First-principles data

According to LDA, ordered In₀.₆Ga₀.₂Al₀.₂P (space group R3m) has a hole mass (harmonic mean over directions) of 0.194 m_e. According to PBEsol, 3C-germanium carbide (-1.5% (110) biaxial strain) has a hole mass (harmonic mean over directions) of 0.356 m_e, an energy relative to the unstrained cell of 8.032 meV/atom and a mean in-plane stress, positive in tension of -7.252 GPa. At the GLLB-SC level, ordered Sn₀.₂₅Ge₀.₇₅Se₀.₇₅Te₀.₂₅ (space group Pm) shows a hole mass (harmonic mean over directions) of 0.408 m_e. According to mBJ, Si2N2O (space group Cmc21) (+1.2% biaxial strain in the (010) plane) has a hole mass (harmonic mean over directions) of 2.485 m_e. According to PBE, PbIn₂O₄ (space group Cc) (remark: doubtful) has a hole mass (harmonic mean over directions) of 3.522 m_e. At the PBE+D2 level, ScInN2 (space group R-3m) shows a hole mass (harmonic mean over directions) of 0.411 m_e. According to PBEsol, PbHgS2 (space group P3m1) (on the lattice of PbCdS2) has a hole mass (harmonic mean over directions) of 0.637 m_e. At the PBE level, ZnAl2S4 (space group Fd-3m) (+0.8% uniaxial strain along [110]) shows a hole mass (harmonic mean over directions) of 0.641 m_e, an energy relative to the unstrained cell of 0.389 meV/atom and a uniaxial stress, positive in tension of 0.950 GPa.